Calculated properties

AgYSSe (R3m), on the lattice of NaYSSe by DFT-HSE06 → calculated electronic band gap 2.62 eV